First-principles data

1. Ruddlesden-Popper Sr2TiO4 (I4/mmm, No. 139): HSE06 with spin-orbit coupling where it matters, at 300 K density of states effective mass for electrons mde with the HSE06 hybrid functional 1.82 mₑ
2. wurtzite BeO (P63mc): HSE06 with spin-orbit coupling where it matters, at 300 K density of states effective mass for electrons mde with the HSE06 hybrid functional 0.59 mₑ
3. scheelite-type AgTcO4 (I4_1/a, No. 88): HSE06 with spin-orbit coupling where it matters, at 300 K density of states effective mass for electrons mde with the HSE06 hybrid functional 2.15 mₑ
4. sinhalite (MgAlBO4): HSE06 with spin-orbit coupling where it matters, at 300 K density of states effective mass for electrons mde with the HSE06 hybrid functional 0.47 mₑ
5. NbAsO4 (Pnna, No. 52): HSE06 with spin-orbit coupling where it matters, at 300 K density of states effective mass for electrons mde with the HSE06 hybrid functional 1.86 mₑ
6. Ga2Si2O7 (C2/c), carriers: electrons: HSE06 with spin-orbit coupling where it matters, at 300 K density of states effective mass for electrons mde with the HSE06 hybrid functional 0.41 mₑ
7. Ag2MgGeO4 (I-4, No. 82): HSE06 with spin-orbit coupling where it matters, at 300 K density of states effective mass for electrons mde with the HSE06 hybrid functional 0.34 mₑ
8. BiBO3 (P21/c): HSE06 with spin-orbit coupling where it matters, at 300 K density of states effective mass for electrons mde with the HSE06 hybrid functional 6.62 mₑ
9. MgCN2 (R-3m, No. 166): HSE06 with spin-orbit coupling where it matters, at 300 K density of states effective mass for electrons mde with the HSE06 hybrid functional 2.06 mₑ
10. calcite LuBO3 (R-3c): HSE06 with spin-orbit coupling where it matters, at 300 K density of states effective mass for electrons mde with the HSE06 hybrid functional 0.48 mₑ
11. Sr3La4O9 (Cc, No. 9): HSE06 with spin-orbit coupling where it matters, at 300 K density of states effective mass for electrons mde with the HSE06 hybrid functional 2.03 mₑ
12. Cd2ZnO3 (Imm2): HSE06 with spin-orbit coupling where it matters, at 300 K density of states effective mass for electrons mde with the HSE06 hybrid functional 0.18 mₑ
13. SrMg2Ga2N4 (Cm, No. 8): HSE06 with spin-orbit coupling where it matters, at 300 K density of states effective mass for electrons mde with the HSE06 hybrid functional 0.23 mₑ
14. Ca7CdNb16O32 (Cm, No. 8), carriers: electrons: HSE06 with spin-orbit coupling where it matters, at 300 K density of states effective mass for electrons mde with the HSE06 hybrid functional 3.46 mₑ
15. Sr3Ge2B6O16 (P-1, No. 2): HSE06 with spin-orbit coupling where it matters, at 300 K density of states effective mass for electrons mde with the HSE06 hybrid functional 0.59 mₑ
16. SrYSi4N7 (P6_3mc, No. 186): HSE06 with spin-orbit coupling where it matters, at 300 K density of states effective mass for electrons mde with the HSE06 hybrid functional 0.48 mₑ
17. Sr2GaTaO6 (I4/m): HSE06 with spin-orbit coupling where it matters, at 300 K density of states effective mass for electrons mde with the HSE06 hybrid functional 1.60 mₑ
18. Bi4Ta2O11 (P-1, No. 2): HSE density of states effective mass for electrons mde with the HSE06 hybrid functional 2.54 mₑ, electron Fermi-surface complexity factor calculated with the HSE06 hybrid functional 1.2, effective mass m* of electrons along the axis of smallest mass from the HSE06 hybrid functional 1.50 mₑ, maximum eigenvalue of the electron effective mass tensor at the HSE06 level 3.89 mₑ, HSE06 minimum direct CB1–CB2 splitting near the CBM 0.05 eV, assured n-type complexity factor calculated with the HSE06 hybrid functional 1.2
19. monoclinic La2SiO5: HSE06 with spin-orbit coupling where it matters, at 300 K density of states effective mass for electrons mde with the HSE06 hybrid functional 0.79 mₑ
20. Sr3Sn2O7 (Cmcm, No. 63): HSE06 with spin-orbit coupling where it matters, at 300 K density of states effective mass for electrons mde with the HSE06 hybrid functional 0.41 mₑ
21. α-Ga2O3 (R-3c, No. 167): HSE06 with spin-orbit coupling where it matters, at 300 K density of states effective mass for electrons mde with the HSE06 hybrid functional 0.26 mₑ
22. SrZrO3 (Cmcm, No. 63): HSE06 with spin-orbit coupling where it matters, at 300 K density of states effective mass for electrons mde with the HSE06 hybrid functional 0.80 mₑ
23. BaPr2PdO5 (P4/mbm): HSE06 with spin-orbit coupling where it matters, at 300 K (remark: without spin-orbit coupling) density of states effective mass for electrons mde with the HSE06 hybrid functional 7.27 mₑ
24. Lu3Ga5O12 garnet: HSE06 with spin-orbit coupling where it matters, at 300 K density of states effective mass for electrons mde with the HSE06 hybrid functional 0.32 mₑ
25. Ba(ClO3)2 (Fdd2): HSE06 with spin-orbit coupling where it matters, at 300 K density of states effective mass for electrons mde with the HSE06 hybrid functional 7.95 mₑ
26. Cd2In2O5 (R3m, No. 160): HSE06 with spin-orbit coupling where it matters, at 300 K density of states effective mass for electrons mde with the HSE06 hybrid functional 0.20 mₑ
27. Ca2V2O7 (P-1, No. 2): HSE06 with spin-orbit coupling where it matters, at 300 K density of states effective mass for electrons mde with the HSE06 hybrid functional 24.43 mₑ
28. In6MoO12 (R-3, No. 148): HSE06 with spin-orbit coupling where it matters, at 300 K density of states effective mass for electrons mde with the HSE06 hybrid functional 6.98 mₑ
29. ZnBeSi2N4 (Pc, No. 7): HSE06 with spin-orbit coupling where it matters, at 300 K density of states effective mass for electrons mde with the HSE06 hybrid functional 0.41 mₑ
30. Bi2Ga4O9 (Pbam, No. 55): HSE06 with spin-orbit coupling where it matters, at 300 K density of states effective mass for electrons mde with the HSE06 hybrid functional 0.78 mₑ
31. Mg2TeO5 (C2/c, No. 15): HSE06 with spin-orbit coupling where it matters, at 300 K density of states effective mass for electrons mde with the HSE06 hybrid functional 0.45 mₑ
32. YAlN2 (Pna2_1, No. 33): HSE06 with spin-orbit coupling where it matters, at 300 K density of states effective mass for electrons mde with the HSE06 hybrid functional 1.27 mₑ